First-principles data

With r2SCAN, we obtain for Si substituting for Sn (next to 1 Bi and 5 Sb) in Sn5BiSb4 in Fmmm (1 in 15) a substitution energy of 0.87 eV. Calculations on Al substituting for Mg (site 1 of 3) in SrMg6Ga2 in P4/mmm (1 in 24) with HSE06 (remark: doubtful: it includes the strain energy of another functional's geometry) yield a substitution energy of 0.03 eV. With HSE06, we obtain for Hf_Zr in Zr₂ZnN in R3̄m (1 out of 14) a substitution energy of 0.10 eV. With PET-OMat-S (machine-learned potential), we obtain for Se_Te (site 1 of 3) in ordered Cd₀.₅Hg₀.₅S₀.₂₅Te₀.₇₅ in Pmm2 (1 out of 12) a substitution energy of -0.19 eV.